DFT results

## SrLa₂PbO₆ [R3̄]
DFT-r2SCAN results
ρ: 6.667 g cm⁻³
nearest-neighbor distance averaged over all atoms: 2.250 Å
cell length a: 6.210 Å
length of lattice vector c: 14.96 Å
Pb-site bond length averaged over the 6 nearest neighbours: 2.186 Å

## CsMgSb [P4/nmm]
DFT-r2SCAN results
ρ: 4.203 g cm⁻³
nearest-neighbor distance averaged over all atoms: 3.243 Å
cell length a: 4.945 Å
length of lattice vector c: 9.014 Å
Cs-site bond length averaged over the 13 nearest neighbours: 4.097 Å